Simulation summary

According to r2SCAN+rVV10, the defect-pyrochlore polymorph of CdZrO₃ (stress-free, space group Fd-3m) (remark: not checked against measurements; the defect-pyrochlore cell is probably only metastable; the defect-pyrochlore cell's phonons weren't tested) has a mean Cd–X distance (X = bonded atom) of 2.452 Å, a Cd effective coordination number of 6, a mean Zr–X distance (X = bonded atom) of 2.089 Å and a Zr effective coordination number of 6.
According to LAK on r2SCAN geometries, a Ga atom (neighbours O at 1.83, 1.83 and 1.94 Å; nearest metal Ga at 2.75 Å; 1.85 Å from the defect) with the most spin in its sphere at an O vacancy (charge +1; the missing O was bonded to 2 Ga and 1 Zn; nearest metals Ga at 1.8 Å, Ga at 1.8 Å, Zn at 2.7 Å, Ga at 3.5 Å and Zn at 3.5 Å) in In-Ga-Zn oxide (amorphous, 2:3:1 metal atomic ratio) (remark: a learned potential made the glass; this form is never the stable one in HSE06) has a site-projected s spin magnetisation (PAW sphere) of 0.044 electrons, a p-projected spin density integrated over the atomic PAW sphere of 0.086 electrons and a l = 2 spin population in the atom's PAW augmentation sphere of 0.015 electrons.
At the DFT-r2SCAN level, beta-WB (space group Cmcm) (remark: not checked against measurements) shows an a-axis ρ₀λ figure of merit in the constant-mean-free-path approximation of 8.94 ×10⁻¹⁶ Ω m², a b-axis ρ₀λ figure of merit in the constant-mean-free-path approximation of 7.65 ×10⁻¹⁶ Ω m², a (ρ₀λ)_c, constant mean free path of 5.69 ×10⁻¹⁶ Ω m² and a product of bulk resistivity and electron mean free path, averaged over current directions, with constant mean free path of 7.17 ×10⁻¹⁶ Ω m².
At the r2SCAN+rVV10 level, the SrVO₃(001)/Pca2_1-ZrO₂(001)/SrVO₃(001) heterostructure in short circuit with VO₂ electrode termination at both interfaces (8 cation planes thick, cubic perovskite SrVO3 strained to fit the film, abrupt single-domain model, polarization counted from cubic fluorite) (remark: the same calculation in HSE06 missed its lab check; the electrode is strained by up to 6.3%; an electrode reconstructed; sensitive to spin) shows an EC − EF at the interface that the polarisation points away from of 1.34 eV, a Φn (P pointing toward the interface) of 2.42 eV, a hole SBH at the interface on the tail side of the polarization vector of 3.08 eV and a φBp at the interface where P points from the film into the electrode of 2.01 eV.
According to scalar-relativistic r2SCAN, a two-atom system of uncharged Sr and Mo in free space (lowest electronic state found, classical scattering by the repulsive part of the potential, by centre-of-mass energy) (remark: not checked against measurements) has a cross section for momentum transfer at an energy of 100 eV of 4.80 Å², a cross section for momentum transfer at an energy of 300 eV of 3.07 Å², a cross section for momentum transfer at an energy of 1000 eV of 1.67 Å² and a cross section for momentum transfer at an energy of 3000 eV of 0.866 Å².
At the transition-state theory on HSE06-D3(BJ)//r2SCAN+rVV10 level, (ethylcyclopentadienyl)(pyrrolyl)ruthenium adsorbed on W native oxide, modeled as a-WO₃ with 4.1 OH/nm² (1.46 nm² cell, gas at 10 Pa) (remark: not checked against measurements; one patch of a glass that a learned potential made) shows a log10 θ_mol,eq (fractional, non-reactive) at 250 °C of -0.6.
At the DFT-r2SCAN level, substitutional carbon on the oxygen site paired with substitutional titanium on the hafnium site in monoclinic HfO₂ (space group P2₁/c, no. 14) (in its lowest form at each charge) (remark: not checked against measurements) shows a lowest principal value of the defect elastic dipole, q = +4, Fermi energy at the valence-band maximum (expansion positive) of -2.0 eV, a middle principal elastic dipole moment at charge +4, Fermi level at VBM (sign convention: positive expands the crystal) of 5.0 eV and a highest principal component of the elastic dipole tensor, P_max (charge state +4, Fermi level at the valence band maximum, positive for expansion of the host) of 11.1 eV.
At the r2SCAN+rVV10 level, a free-standing (001) film of 6 cation layers cut from polar orthorhombic (Pca21) ZrO2 (polar axis c, at +3% biaxial strain, with 1 × (OH⁻ added on the positive face and H⁺ added on the negative face) per 28 Å² cell) (remark: the same calculation in HSE06 missed its lab check; sensitive to the arrangement of H; the k-mesh can miss a band edge) shows a bulk-based ionization potential (IP) of the positive polar face of 6.85 eV and an IE from the bulk valence band edge (P⁻ face) of 6.35 eV.
At the optB88-vdW//rev-vdW-DF2 level, O-precovered Rh(111) (11.9 O per nm²) with adsorbed Rh(CH₂CHCH₂) (1.01 nm² cell) (remark: the same calculation in rev-vdW-DF2 missed its lab check on clean surfaces; the layer rearranges into a higher form than its reference, and a lower one may exist) shows an E_form (ref. Rh(s), CH₄(g), H₂(g)) of 3.15 eV and a shift in adsorption energy vs. the clean surface (positive if weaker) of 0.15 eV.
According to ωB97M-V//ωB97X-D3(BJ), gaseous RuHCl3 (name: trichlorohydridoruthenium) (remark: a ground state's spin is unsure) has a cation relaxation energy (E_rearranged − E_neutral geometry) of -0.37 eV and a change in anion energy upon geometry optimization from the neutral structure of -0.71 eV.
According to r2SCAN+rVV10//rev-vdW-DF2, the MoOI₄ adsorbate on the Si termination of hexagonal MoSi₂(101̄1) (remark: the same calculation in rev-vdW-DF2 missed its lab check) has an E_ads (negative if bound) of -4.39 eV and an E_f (vs. Mo(s), HI(g), H₂O(g), H₂(g)) of -5.29 eV.
According to r2SCAN+rVV10, GaN:Be,O (layered hexagonal, planarity enforced, Be = 2.08% of cations, O = 2.08% of anions) (stress-free, one quasi-random Ga47BeN47O cell) has an average Bader charge per Ga atom of 1.71 e, an average Bader charge per Be atom of 1.75 e, an average Bader charge per N atom of -1.71 e and an average Bader charge per O atom of -1.47 e.
According to r2SCAN+rVV10, an N dangling bond (backed by three Ga) near the interface of Si3N4 on the polar faces of Al0.25Ga0.75N (0.9 Å into the Al0.25Ga0.75N from interface 2, the N face, (000-1), of Al0.25Ga0.75N against Si3N4, total charge 0, reaction: N-H + H′2 → N-H′ + HH′) (remark: one path at one site in one model; an end point may not be fully relaxed; more than one step, with one saddle converged; the path dips below its end; not checked against measurements) has an energy of the transition state relative to the final state of 0.86 eV.
According to DFT-PBEsol, the asymmetric 45.0° grain boundary (4 -4 1)/(-1 -14 10) (Σ99) in L12 Al3Sc (remark: not checked against measurements) has an EGB of 1.2 J/m².
At the r2SCAN ΔSCF on r2SCAN+rVV10 geometries level, fluorinated wurtzite ZnO(10-10), with 11.9 F per nm² (remark: its lab check passed, but had no case like this; the surface is metastable, as it has a lower form) shows an O 1s core ionization energy at an interior site around 6 Å deep (from the vacuum level, calibrated to one experimental peak) of 537.17 eV.
According to harmonic transition-state theory on optB88-vdW//rev-vdW-DF2, Al(N(CH₃)₂)(acac)* decomposition to Al(N(CH₃)₂)* + acac* over CoAl(110) (Al/Co-terminated) (acac: acetylacetonate) (remark: the same calculation in rev-vdW-DF2 missed its lab check on barriers; DFT didn't follow the whole path) has a decadic logarithm of the forward rate coefficient in s⁻¹ at 200 °C of 0.5, a decadic logarithm of the forward rate coefficient in s⁻¹ at 300 °C of 2.6, a decadic logarithm of the forward rate coefficient in s⁻¹ at 400 °C of 4.1 and a common logarithm of the rate constant of the back reaction in s⁻¹ per site, at 300 °C and unit coverages of 10.3.